{"compound": "double perovskite TaAlSr₂O₆", "space_group": "#225", "method": "r2SCAN", "optical dielectric constant": 4.02, "frequency of the softest optical mode at the Brillouin-zone center [1/cm]": 47, "top of the phonon spectrum at Γ with the LO–TO correction applied [1/cm]": 868, "average frequency ω_avg of the polar lattice vibrations [1/cm]": 198}
{"compound": "Ti5NbC3", "space_group": "C2/m", "system": "(001) surface", "method": "r2SCAN+rVV10", "surface energy γ [J m⁻²]": 2.78}
{"compound": "manganese cobalt germanide Mn₆Co₅Ge", "space_group": "#65", "method": "r2SCAN", "mass per unit volume [g/cm³]": 7.96, "energy relative to competing phases [meV per atom]": 43, "atomization energy per atom [eV atom⁻¹]": 4.10, "DOS(E_F) [per eV per atom]": 0.56}
{"compound": "B2 TlCa(221)", "method": "r2SCAN+rVV10", "surface energy γ [J m⁻²]": 0.87}
{"compound": "lanthanum bismuth selenide La₃Bi₂Se", "space_group": "#164", "method": "PBEsol", "cell volume per atom [Å3/atom]": 32.5}
{"compound": "wurtzite-derived TiZnN₂", "method": "the Bethe-Salpeter equation (on r2SCAN's bands)", "Bethe-Salpeter binding energy E_b of the first singlet exciton [eV]": 0.338, "energy of the first bright exciton relative to the lowest singlet exciton [meV]": 0.000, "energy of the first non-dark singlet exciton relative to the lowest singlet [meV]": 0.000, "total oscillator strength per unit volume of the lowest-energy bright exciton [per nm³]": 1.77, "oscillator strength of the first bright exciton along its strongest polarization direction [per nm³]": 5.3, "singlet–triplet exchange splitting of the lowest exciton [meV]": 29.2}
{"compound": "Cr-Ni-Ga compound CrNi₆Ga", "space_group": "#123", "method": "r2SCAN", "cell volume per atom [Å3/atom]": 11.0}
{"compound": "defect chalcopyrite ZnGa2Se4", "space_group": "I-4", "system": "(102) surface", "method": "r2SCAN", "surface energy γ [J m⁻²]": 0.53}
{"compound": "AlSiS", "space_group": "#166", "method": "r2SCAN+rVV10", "cell volume per atom [Å3/atom]": 21.4}
{"compound": "scandium silver silicide Sc₂AgSi₂", "space_group": "#127", "system": "(201)-oriented surface", "method": "r2SCAN+rVV10", "E_vac − E_F [eV]": 4.17}
{"compound": "Sc-Ru-Al compound Sc₂RuAl₃", "space_group": "#194", "system": "(202̄1)-oriented surface", "method": "r2SCAN", "surface energy γ [J m⁻²]": 1.73}
{"compound": "Cu2BeSnTe4", "space_group": "I-42m", "system": "temperature: 300", "method": "r2SCAN", "remark": "without scattering by electrons", "maximum directional lattice thermal conductivity at 300 K from the Boltzmann transport equation with r2SCAN [W m-1 K-1]": 11.98, "average LTC at 300 K excluding isotope scattering, from r2SCAN Boltzmann transport calculations [W m-1 K-1]": 11.67, "r2SCAN phonon thermal conductivity in the a direction at 300 K from Boltzmann transport theory [W m-1 K-1]": 11.98, "component of the lattice thermal conductivity tensor along b at 300 K (DFT-r2SCAN, BTE) [W m-1 K-1]": 11.98, "κ_L,c(300 K) from DFT (r2SCAN) + phonon BTE [W m-1 K-1]": 10.17}